## CsAcTe2 in P63/mmc
r²SCAN results
formation energy from the elements: -1.80 eV atom⁻¹

## In4AlN2P3 in R3m
r2SCAN+SOC results
formation energy from the elements: -0.24 eV atom⁻¹

## TiIrGeSi in Cmmm
SevenNet-l3i5 (machine-learned potential) results
formation energy from the elements: -0.50 eV atom⁻¹

## TiHfCN in I-4m2
r2SCAN+SOC results
formation energy from the elements: -1.52 eV atom⁻¹

## TiRuCN in R-3m
r2SCAN+SOC results
formation energy from the elements: -0.37 eV atom⁻¹

## Pb2GeSe2Te in P3m1
HSE results
formation energy from the elements: -0.40 eV atom⁻¹

## Ta4WRu3 in I4/mmm
SevenNet-l3i5 (machine-learned potential) results
formation energy from the elements: -0.30 eV atom⁻¹

## Be2PbS3 in P-3m1
r²SCAN results
formation energy from the elements: -0.50 eV atom⁻¹